When the reaction CH2C(CH)O* + O* → CHC(CH)O* + OH* on Ru(10-15) is calculated with harmonic transition-state theory on r²SCAN+rVV10//rev-vdW-DF2 (remark: the same calculation in rev-vdW-DF2 missed its lab check on barriers), the log10(k_f/s⁻¹) at 200 °C, per site at unit coverages is -4.6, the log10(k_f/s⁻¹) at 300 °C, per site at unit coverages is -1.4, the log10(k_f/s⁻¹) at 400 °C, per site at unit coverages is 0.8 and the log10 of the reverse rate constant in s⁻¹ at 300 °C, per site at unit coverages is 2.3. When CHOH(a) → COH(a) + H(a) on the Al-terminated (100) face of RuAl is calculated with harmonic transition-state theory on optB88-vdW//rev-vdW-DF2 (remark: the same calculation in rev-vdW-DF2 missed its lab check on barriers), the log10 of the forward rate coefficient in s⁻¹ at 200 °C is 2.6, the log10 of the forward rate coefficient in s⁻¹ at 300 °C is 4.4, the log10 of the forward rate coefficient in s⁻¹ at 400 °C is 5.7 and the log10 of the reverse rate constant in s⁻¹ at 300 °C, per site at unit coverages is 7.6. When the reaction SiBr3* → SiBr2* + Br* on Mo(111) is calculated with harmonic transition-state theory on optB88-vdW//rev-vdW-DF2 (remark: the same calculation in rev-vdW-DF2 missed its lab check on barriers), the log10 of the forward rate coefficient in s⁻¹ at 200 °C is 11.6, the log10 of the forward rate coefficient in s⁻¹ at 300 °C is 11.8, the log10 of the forward rate coefficient in s⁻¹ at 400 °C is 11.9 and the log10 of the reverse rate constant in s⁻¹ at 300 °C, per site at unit coverages is 2.3. We ran harmonic transition-state theory on rev-vdW-DF2 on the elementary step CH2NCH2* + O* → CH2NCH* + OH* on Cu(111) (remark: this method missed its lab check on barriers) and found that its log10(k_f/s⁻¹) at 200 °C, per site at unit coverages is 4.0, its log10(k_f/s⁻¹) at 300 °C, per site at unit coverages is 5.6, its log10(k_f/s⁻¹) at 400 °C, per site at unit coverages is 6.7 and its log10 of the reverse rate constant in s⁻¹ at 300 °C, per site at unit coverages is 5.5. We ran harmonic transition-state theory on r²SCAN+rVV10//rev-vdW-DF2 on the surface reaction CH2CNHCH2_ads → CH2CNHCH_ads + H_ads on single-crystal Rh(111) (remark: the same calculation in rev-vdW-DF2 missed its lab check on barriers; the slab's lower magnetic state isn't used) and found that its log10 of the forward rate coefficient in s⁻¹ at 200 °C is 6.7, its log10 of the forward rate coefficient in s⁻¹ at 300 °C is 7.9, its log10 of the forward rate coefficient in s⁻¹ at 400 °C is 8.7 and its log10 of the reverse rate constant in s⁻¹ at 300 °C, per site at unit coverages is 6.9. We ran harmonic transition-state theory on optB88-vdW//rev-vdW-DF2 on CH2CCHCCH(ads) → CHCCHCCH(ads) + H(ads) on IrAl(110) with mixed Al/Ir termination (remark: the same calculation in rev-vdW-DF2 missed its lab check on barriers) and found that its log10 of the forward rate coefficient in s⁻¹ at 200 °C is 7.3, its log10 of the forward rate coefficient in s⁻¹ at 300 °C is 8.3, its log10 of the forward rate coefficient in s⁻¹ at 400 °C is 9.0, its log10 of the reverse rate constant in s⁻¹ at 300 °C, per site at unit coverages is 6.6 and its log10 of the reaction probability per incident gas molecule at 300 °C is 0.0. We ran harmonic transition-state theory on rev-vdW-DF2 on Al(C2H5)2Cl(ads) → Al(C2H5)2(ads) + Cl(ads) on NiAl(110) with mixed Al/Ni termination (remark: this method missed its lab check on barriers; no saddle was found on the path) and found that its log10 of the forward rate coefficient in s⁻¹ at 200 °C is 11.7, its log10 of the forward rate coefficient in s⁻¹ at 300 °C is 12.1, its log10 of the forward rate coefficient in s⁻¹ at 400 °C is 12.4, its log10 of the reverse rate constant in s⁻¹ at 300 °C, per site at unit coverages is 13.0 and its log10 of the reaction probability per incident gas molecule at 300 °C is 0.0. We ran harmonic transition-state theory on RPBE//rev-vdW-DF2 on the reaction CN* → C* + N* on Si/Ti-terminated C54-TiSi2(131) (axes a < b < c) and found that its log10 of the forward rate coefficient in s⁻¹ at 200 °C is -1.6, its log10 of the forward rate coefficient in s⁻¹ at 300 °C is 1.0 and its log10 of the forward rate coefficient in s⁻¹ at 400 °C is 2.9.